Calculated properties

## [Hf(C2H3O2)(OH)2(H2O)4]+ in water, dodecahedral, singlet, ligand bound by 2 carboxyl O; ligand, in any protonation state: acetate
B3LYP-D4/C-PCM with 12 explicit outer waters results
⟨r(Hf–O_carboxyl)⟩: 2.353 Å
average Hf–O(hydroxide) bond length: 2.060 Å
mean hafnium–oxygen distance for inner-sphere water ligands: 2.290 Å
count of donated hydrogen bonds to outer-sphere water: 8
no. of H-bonds accepted from outer H₂O: 6

## clean Si(100)-p(2×2) with buckled dimers, C atom (in C5H7O; bonded to 3 H and C; one of 2 alike) of reacted acetylacetone (enol) (split into C5H7O (on Si) and OH (on Si)), coverage 0.85 per nm²
r2SCAN ΔSCF on r2SCAN+rVV10 geometries results
remark: not checked against measurements; other products may be lower
initial-state part of the C 1s shift (relative to C bonded to 3 H and C in gaseous Hacac, a mean over 2 such atoms): 1.19 eV

## amorphous In-Ga-Zn-O (In:Ga:Zn = 1:3:6), Zn atom (neighbours O at 1.90, 2.02 and 2.27 Å; H at 1.62 Å; nearest metal Ga at 2.82 Å; 1.62 Å from the defect) at an O vacancy with one H 2.4 Å away (charge 0; as H on metal; the missing O was bonded to 1 Ga and 2 Zn; the metals nearest to the vacant site are Zn at 1.6 Å, Ga at 1.8 Å, Ga at 2.7 Å, Zn at 2.9 Å and Zn at 3.4 Å)
r2SCAN meta-GGA results
remark: not checked against measurements; a learned potential made the glass; the isotropic part lacks core polarization; this form is never the stable one in HSE06
⁶⁷Zn isotropic hyperfine parameter A_iso: 18.7 MHz
smallest-magnitude ⁶⁷Zn A-tensor principal component: 17.5 MHz
⁶⁷Zn HFC tensor principal value of intermediate magnitude: 18.0 MHz
largest-magnitude principal component of the zinc-67 hyperfine interaction: 20.6 MHz

## transition state of the gas-phase abstraction Ru(dmbd)(CO)3 + Br → Ru(CH3C(CH2)C(CH2)CH2)(CO)3 + HBr, doublet path; dmbd: 2,3-dimethylbutadiene
ωB97X-D3(BJ) results
C-H distance (breaking bond): 1.49 Å
MBO(C–H) for the breaking bond: 0.37
Br···H separation in the nascent bond: 1.58 Å
Mayer bond order of the forming Br-H bond: 0.66

## orthorhombic antimony triselenide, substitutional Pt on the Sb site, on the 4c site with 6 Se neighbours at a mean 2.95 Å
r2SCAN+rVV10 with HSE06 band edges results
remark: a charge may not be stable
most positive stable charge: 3 e
lowest thermodynamically stable charge state: -3 e

## amorphous In-Ga-Zn-O (In:Ga:Zn = 3:2:1), O atom (bonded to 1 In and 2 Ga at 1.84 to 2.08 Å), defect-free, quenched sample 3
HSE06 on r2SCAN geometries results
remark: such values missed their lab check; a learned potential made the glass
electric quadrupole coupling constant C_Q of the O-17 nucleus: 4.23 MHz

## amorphous In-Ga-Zn-O (In:Ga:Zn = 1:3:2), O atom (bonded to 2 Ga and 2 Zn; 3.27 Å from the defect) at an O vacancy with one H 3.9 Å away (charge -1; as H on metal; the missing O was bonded to 2 Ga and 1 Zn; the metals nearest to the vacant site are Zn at 1.2 Å, Ga at 1.8 Å, Ga at 2.2 Å, Zn at 3.1 Å and Zn at 3.6 Å)
HSE06 on r2SCAN geometries results
remark: such values missed their lab check; a learned potential made the glass; metals trap two of the electrons, and in HSE06 such forms are almost never as stable as charge +1; includes a lasting rearrangement of the glass
electric quadrupole coupling constant C_Q of the O-17 nucleus: 2.40 MHz

## α-aluminum oxide (space group R-3c), substitutional Ga on the Al site adjacent to substitutional C on the O site, charge +1, spin 1/2, about C1 symmetry, nucleus: O with 1 C at 1.52 Å and 3 Al at 1.86 to 2.08 Å, 1.52 Å from the atom with the most spin
HSE06 hybrid DFT results
remark: this charge is never the stable one
¹⁷O principal hyperfine coupling constant (smallest in magnitude): 2.07 MHz
principal component of A(¹⁷O) with the second-largest magnitude: 5.04 MHz
¹⁷O A-tensor eigenvalue of largest magnitude: -20.9 MHz
core contribution to the ¹⁷O Fermi contact term: 4.24 MHz

## adsorbate-free Mo(110), band of the wag of CH2 bonded to two Mo and O (one mode per cell) at the reacting site after the step OMe* → H2C=O* + H* (earlier: OMe is adsorbed alone), 1.1 nm² cell
rev-vdW-DF2 results
remark: not checked against measurements; the product may have lower forms
infrared band strength per cell for out-of-plane polarisation: 0.2 km/mol

## baddeleyite (zirconium dioxide), vacant O site adjacent to substitutional Ta on the Zr site, charge 0, spin 1/2, on the O site with 4 Zr at a mean 2.21 Å, about C1 symmetry, nucleus: O with 1 Ta at 2.04 Å and 2 Zr at 2.07 to 2.15 Å, 2.04 Å from the atom with the most spin
DD-PBE0 on HSE06 geometries results
isotropic part of the ¹⁷O hyperfine tensor: 0.82 MHz
¹⁷O dipolar hyperfine coupling T (A∥ = a_iso + 2T): -4.57 MHz
quadrupolar coupling constant χ of oxygen-17: -1.63 MHz
N↑ − N↓ in the atom's Voronoi cell: 0.052 electrons

## adsorbate-free Ru(0001), band of the scissor of CH2 bonded to C and S (one mode per cell) at the reacting site after the step EtSH → SEt* + H* (EtSH dissociates at a bond to H), 1.0 nm² cell
r2SCAN+rVV10 results
remark: not checked against measurements; the product may have lower forms
infrared band strength per cell for out-of-plane polarisation: 0.6 km/mol

## amorphous In-Ga-Zn-O (In:Ga:Zn = 4:1:1), O atom (of a hydroxyl; neighbours Zn at 2.12 Å (which has 5 O), In at 2.18 Å (5 O), In at 2.34 Å (6 O); H at 0.987 Å; 0.99 Å from the defect) at interstitial H (charge +1; as a hydroxyl; nearest metals In at 2.5 Å, Zn at 2.5 Å, In at 2.6 Å, In at 2.8 Å and In at 3.0 Å), 1 eV broadening, energy scale calibrated to ZnO's measured peak
r2SCAN with a full core hole results
remark: not checked against measurements; a learned potential made the glass
O K-edge peak absorption cross section (single peak): 1.50 Mb

## the reaction Ni(Me-amd)* → Ni(CH3NC(CH3)NCH2)* + H* on Ni/Si-terminated NiSi(010) (axes b < a < c), Me-amd: N,N'-dimethylacetamidinate
rev-vdW-DF2 results
dTS(C-H), breaking bond: 1.67 Å
magnitude of the imaginary frequency at the transition state in the rigid-slab approximation: 708 cm⁻¹
net Bader charge of the adsorbate at the transition state: -1.11 e
ΔZPE‡ (forward): -0.17 eV

## clean m-HfO2(-111), C atom (in C2F3O2; bonded to 3 F and C) of reacted CF3COOH (split into C2F3O2 (on Hf) and H (on O)), coverage 0.76 per nm²
HSE06 ΔSCF on r2SCAN+rVV10 geometries results
remark: its lab check passed, but had no case like this; other products may be lower
C 1s binding energy (referenced to the vacuum level of the adsorbate-free surface, calibrated to one measured line): 297.81 eV

## Al(iPr-amd)I adsorbed on Al-terminated NiAl(100), iPr-amd: N,N'-diisopropylacetamidinate
optB88-vdW//rev-vdW-DF2 results
remark: the same calculation in rev-vdW-DF2 missed its lab check; some starts fell apart, so it may be short-lived
formation energy relative to Al(s), CH4(g), NH3(g), HI(g) and H2(g): 1.65 eV

## amorphous In-Zn oxide (In:Zn = 1:2), O atom (bonded to 1 In and 3 Zn; 3.46 Å from the defect) at an O vacancy (charge 0; the missing O was bonded to 2 In and 2 Zn; nearest metals Zn at 1.5 Å, Zn at 1.6 Å, In at 2.3 Å, In at 2.6 Å and Zn at 2.9 Å)
HSE06 on r2SCAN geometries results
remark: such values missed their lab check; a learned potential made the glass
electric quadrupole coupling constant C_Q of the O-17 nucleus: 2.18 MHz

## an O vacancy holding one H in amorphous In-Si-Zn oxide (In:Si:Zn = 3:1:2)
HSE06 (relaxed in HSE06) results
remark: a learned potential made the glass; not checked against measurements
std. dev. over sites of the lowest single-hop barrier, H from metal to hydroxyl, charge +1: 0.31 eV

## CoSi2(111) with an Si-Co-Si surface trilayer, originally bare, with an adsorbed Br density of 12.8 atoms nm⁻², reaction 1/2 Br2(g) → Br(surface), 1.10 nm² cell
r2SCAN+rVV10 results
remark: not checked against measurements; a rebuilt layer, which a real surface needn't reach
ΔEr averaged over coverage from 0 to this value: -1.49 eV
interval-averaged reaction energy (coverage from 8.2/nm² to the current coverage): -0.63 eV

## Ce-doped polar orthorhombic HfO2 (Pca2₁) with Ce on 12.5% of cation sites, (001) film at +2% biaxial strain, one quasi-random Hf28Ce4O64 cell, uniform polarization reversal with the polar and spacer layers swapping roles
r2SCAN+rVV10 results
anion switching displacement relative to the cations (mean): 0.499 Å
effective charge of an anion over its travel: -1.84 e

## C_O point defect close to the interface of amorphous Al2O3 on amorphous InGaZnO4, 0.1 Å into the amorphous InGaZnO4 from interface 2
HSE06 hybrid DFT results
remark: one site in one model; one charge is only metastable; the glass itself may hold the carrier; includes a wider rearrangement of the stack; an unsure charge correction; its depth differs with its charge; this method missed its lab check
+6/+4 trap level above the valence band edge of amorphous InGaZnO4: 2.69 eV
+4/+3 trap level above the valence band edge of amorphous InGaZnO4: 3.36 eV
+4/0 trap level above the valence band edge of amorphous InGaZnO4: 2.80 eV
+3/+2 trap level above the valence band edge of amorphous InGaZnO4: 2.63 eV
+2/+1 trap level above the valence band edge of amorphous InGaZnO4: 3.08 eV

## gaseous Co(NH2)2Cl2
ωB97X-D3(BJ) results
remark: a ground state's spin is unsure
dipole moment μ: 7.32 D

## hexagonal boron nitride, substitutional O on the N site adjacent to substitutional C on the N site, at the measured lattice, charge +1, spin 1/2, about Cs symmetry, nucleus: B with 2 N at 1.43 Å and 1 C at 1.52 Å, 1.52 Å from the atom with the most spin
DD-PBE0 on HSE06 geometries results
¹¹B Fermi contact term A_iso: -19.1 MHz
b(¹¹B) (A∥ = a + 2b): -1.71 MHz
¹¹B quadrupolar coupling constant CQ: 4.12 MHz
N↑ − N↓ in the atom's Voronoi cell: 0.025 electrons

## NiF2(110), reaction Ni* + 2 F* + SiH4(g) → Ni vacancy + NiHF(g) + SiH3F(g) at a top Ni atom (originally bonded to 5 F), 1.20 nm² cell
RPBE//r2SCAN+rVV10 results
remark: r2SCAN+rVV10 missed its lab check on which materials etch; a structure isn't fully relaxed
total reaction energy per atom removed: 2.71 eV

## β-Si3N4(0001) with 6.0 Cl and 6.0 NH per nm², etch step (*N)SiCl3 + HCl(g) → *NH + SiCl4(g) (HCl breaking the last Si-N back bond; once the site has reacted with 2 HCl), 1.50 nm² cell
HSE06-D3(BJ)//r2SCAN+rVV10 results
remark: not checked against measurements; includes the strain of a crowded layer
reactant adsorption energy (negative if bound): -0.19 eV
ΔE (separated reactants → separated products): -0.91 eV
reaction energy from separated reactants to adsorbed products: -1.46 eV
E_des of the gaseous product: 0.55 eV

## a-InGaO (In:Ga = 1:2), In atom (neighbours O at 2.11, 2.17, 2.23, 2.27 and 2.35 Å; H at 1.85 Å; nearest metal Ga at 3.06 Å; 1.85 Å from the defect) at interstitial H (charge -1; as H on metal; nearest metals In at 1.8 Å, In at 2.0 Å, Ga at 2.7 Å, Ga at 2.9 Å and Ga at 3.0 Å)
r2SCAN meta-GGA results
remark: not checked against measurements; a learned potential made the glass; usually not the lowest form at this charge; without the cell's charged background, about 0.2 eV higher per unit of positive charge; with the core hole its sign may differ
initial-state In 1s core-level binding energy shift relative to the In average in the defect-free film: -0.16 eV
initial-state In 1s core-level binding energy shift relative to the same atom in the defect-free structure: -0.25 eV

## wurtzite GaN (space group P63mc), In on Ga's site next to a vacancy of Ga, net spin 2 μB at charge +1 and 3 μB at charge 0
HSE06 hybrid DFT results
remark: the same atoms are lower as another defect; may be a broken-symmetry spin state; the spin is unsure
charge-state transition level (0/+) referenced to the VBM: 0.67 eV
charge-state transition level (0/+) under the CBM: 2.54 eV

## gaseous SeBr3, name: selenium tribromide
binary-encounter-Bethe (BEB) theory on G0W0 levels//ωB97X-D3(BJ) results
remark: not checked against measurements
Maxwellian-averaged ionization rate coefficient at an electron temperature of 2 eV: 6.8e-16 m³/s
Maxwellian-averaged ionization rate coefficient at an electron temperature of 3 eV: 5.3e-15 m³/s
Maxwellian-averaged ionization rate coefficient at an electron temperature of 5 eV: 3.2e-14 m³/s
Maxwellian-averaged ionization rate coefficient at an electron temperature of 10 eV: 1.5e-13 m³/s

## amorphous In-Ga-Zn-O (In:Ga:Zn = 1:4:1), O atom (bonded to 1 In and 2 Ga; 3.93 Å from the defect) at an O vacancy (charge 0; the missing O was bonded to 1 In and 2 Ga; nearest metals Ga at 1.8 Å, In at 1.8 Å, Ga at 2.6 Å, Ga at 3.3 Å and Ga at 3.3 Å)
r2SCAN meta-GGA results
remark: not checked against measurements; a learned potential made the glass; with the core hole its sign may differ
initial-state O 1s core-level binding energy shift relative to the O average in the defect-free film: -0.31 eV
initial-state O 1s core-level binding energy shift relative to the same atom in the defect-free structure: -0.11 eV

## ligand exchange [NbO(OH)3(H2O)2] + Br⁻ + H⁺ ⇌ [NbOBr(OH)2(H2O)2] + H2O in water
DLPNO-CCSD(T)/CBS//B3LYP-D4 plus ωB97M-V/SMD solvation with no outer waters and a literature proton hydration energy results
remark: not checked against measurements, and ωB97M-V/SMD's mean absolute error on binding constants is 9.3 log units
log K value for the reaction at 25 °C: 6.4

## Cd-substituted 4H-SiC (P63mc, 6.25% of C atoms replaced, dopant density 3.0×10²¹ cm⁻³), periodic array of neutral dopants, site beside 4 Si (hexagonal), at the undoped r2SCAN lattice, site symmetry 3m, no spin-orbit coupling
r2SCAN meta-GGA results
remark: not checked against measurements; the structure may be peculiar to so small a cell; another form is close in energy, and other methods may prefer it
centroid of the Cd p resonance in the conduction band relative to E_VBM: 3.20 eV
bottom of the Cd p level in the conduction band (above the valence band edge): 2.51 eV
top of the cadmium p level in the conduction band, referenced to the valence band top: 3.82 eV
electron occupancy of the resonant Cd p level in the conduction band: 1.0 %
share on Cd of the Cd p level in the conduction band: 31 %

## a-GaZnO (Ga:Zn = 5:1), O atom (bonded to 3 Ga and 1 Zn; 3.23 Å from the defect) at interstitial H (charge +1; as a hydroxyl; nearest metals Ga at 2.3 Å, Ga at 2.8 Å, Ga at 2.9 Å, Zn at 2.9 Å and Ga at 3.1 Å)
r2SCAN meta-GGA results
remark: such values missed their lab check; a learned potential made the glass
electric quadrupole coupling constant C_Q of the O-17 nucleus: -2.38 MHz
electric-field-gradient (EFG) asymmetry η: 0.45

## amorphous InGaZnO4 with 6.9 OH per nm², band of the bend of OH bonded to Ga and In (the highest in wavenumber of 3 such; one mode per cell) at the reacting site after the step O-H* + AlMe3 → O-AlMe2* + CH4, 1.2 nm² cell
rev-vdW-DF2 results
remark: such values missed their lab check in r2SCAN+rVV10; one small patch, and a learned potential made the glass; the product may have lower forms
vibrational frequency in the harmonic approximation: 1029 cm⁻¹